Simulation summary

r2SCAN+D4 gives AuSbTe [Pca2₁, orthorhombic] a calculated smallest valence-to-conduction band separation at the same k-point of 0.45 eV.